Crystal, Space group, System, experiment, Functional, Remark, Result
indium tantalum oxide In2Ta4O11, "R-3c, no. 167", (10-14)-oriented surface, -, r2SCAN meta-GGA, -, valence band maximum below the vacuum level 5.10 eV
copper niobium oxide Cu3Nb2O8, "P-1, no. 2", -, -, r2SCAN+U, -, elastic shear modulus 55 GPa; elastic modulus (E) 143 GPa
gold sulfide Au2S, "P4/nmm, no. 129", -, -, r2SCAN+rVV10, -, heat of formation 0.07 eV/atom
rock salt ScSe, -, -, -, r2SCAN meta-GGA, -, D_calc 5.06 g cm⁻³; E_compound − E_competing phases 33 meV atom⁻¹; crystal binding energy relative to isolated atoms 5.08 eV/atom; DOS at the Fermi level 0.60 per eV per atom
lanthanum manganese boride LaMnB4, "Cmmm, no. 65", -, -, r2SCAN meta-GGA, -, V/N 11.0 Å^3/atom
Nd3O14PbSn3Ta, "P3121, no. 152", temperature: 300, -, r2SCAN meta-GGA, -, lattice thermal conductivity along [001] at 300 K obtained by solving the BTE with r2SCAN force constants 1.49 W m-1 K-1
Al13Cu3H10O26, "R-3m, no. 166", -, -, r2SCAN meta-GGA, -, D_calc 3.79 g cm⁻³; E_compound − E_competing phases 26 meV atom⁻¹; crystal binding energy relative to isolated atoms 5.42 eV/atom
Al4O12Si3, "Pnma, no. 62", -, -, r2SCAN meta-GGA, -, heat of formation -3.04 eV/atom
ordered BeSe0.25S0.75(110) surface, "P-43m, no. 215", -, -, r2SCAN+rVV10, -, surface energy σ 0.81 J/m^2
ilmenite-type LiNbO3, R-3, -, "LiNbO3 (R3c): electronic permittivity = 4.5 (single crystal, at 1060 nm, square of refractive index at 1.06 um)", HSE06 hybrid DFT, -, high-frequency relative permittivity 3.90; min. optical phonon freq. (Γ point) 170 cm-1; wavenumber of the highest vibrational mode at the Brillouin zone center with TO–LO splitting 842 cm-1
calcium zirconium nitride CaZr3N4, "Pm-3m, no. 221", -, -, r2SCAN meta-GGA, -, minimum plasma energy over polarizations 6.17 eV; second-largest principal plasma energy ħω_p as a fraction of the largest 1; solar absorptance αs (flat surface) 38 %; daylight transmittance at a film thickness of 200 nm 10 %; Q_LSP (−ε′/ε″) at 555 nm 0.06; reflectance at 555 nm 19 %
perovskite GaNdO3, -, "wavelength: 193, thickness: 2000, diameter: 80, bias: 5, gap: HSE06, bands: semilocal", -, "a photodiode's simulation (drift-diffusion, with HSE06's gap and AMSET on r2SCAN's bands)", -, PD bandwidth 4.88 GHz; photodiode quantum efficiency (QE) at 193 nm 100 %; bandwidth × quantum efficiency 4.88 GHz; saturation current density J_sat 886.0 A/cm²
iron vanadium oxide FeV2O6, "C2/c, no. 15", -, -, r2SCAN+U, -, incompressibility 62 GPa
HfLi2MgN8Y2Zr3, "P3m1, no. 156", -, -, DFT (PBEsol), -, incompressibility 183 GPa
NaNbO5Si(10-1) surface, "P21/c, no. 14", -, -, r2SCAN+rVV10, -, surface energy σ 1.23 J/m^2
barium lead selenide Ba3PbSe4, "Pm-3m, no. 221", -, -, r2SCAN+rVV10, -, heat of formation -1.94 eV/atom
lead copper scandium telluride PbCuScTe3, "Cmcm, no. 63", -, -, r2SCAN+rVV10, -, elastic shear modulus 15 GPa; elastic modulus (E) 41 GPa
YAlB4, Pbam, -, -, r2SCAN+rVV10, -, D_calc 4.34 g cm⁻³; E_compound − E_competing phases 7 meV atom⁻¹; crystal binding energy relative to isolated atoms 6.10 eV/atom; DOS at the Fermi level 0.12 per eV per atom
CdCu2S4Si, "I-42m, no. 121", "temperature: 600, bands: hse06, carriers: holes, doping: 21", -, "AMSET (r2SCAN's bands fitted to HSE06's, with spin-orbit coupling)", -, "S (p-type, 10²¹ cm⁻³, 600 K, AMSET) 163 μV K⁻¹; AMSET power factor S²σ at optimal hole doping at 600 K 72.0 μW/(cm K²); (S²σ)_max for hole doping along the highest-PF axis (AMSET, T = 600 K) 80.6 μW/(cm K²); thermoelectric power factor (PF) anisotropy ratio, best/worst axis, with hole doping optimized for the best axis (AMSET, T = 600 K) 1.5; dimensionless figure of merit at 600 K, optimized over hole concentration, for an assumed phonon thermal conductivity 1.41"
potassium aluminum oxide K6AlO3, "C2/m, no. 12", -, -, r2SCAN meta-GGA, -, total magnetic moment per atom 0.00 μ_B/atom
ruthenium niobium germanide Ru2NbGe, "Fm-3m, no. 225", (110)-oriented surface, -, DFT (PBEsol), -, surface energy σ 1.49 J/m^2
sulvanite Cu3NbTe4(100) surface, -, -, -, r2SCAN meta-GGA, may be polar, surface energy σ 0.53 J/m^2
cesium zinc titanium oxide Cs2ZnTiO4, "P21, no. 4", -, -, r2SCAN meta-GGA, -, D_calc 4.84 g cm⁻³; E_compound − E_competing phases 2 meV atom⁻¹; crystal binding energy relative to isolated atoms 4.73 eV/atom
Mo2GeAs, P-6m2, (10-13) surface, -, r2SCAN meta-GGA, -, surface energy σ 1.87 J/m^2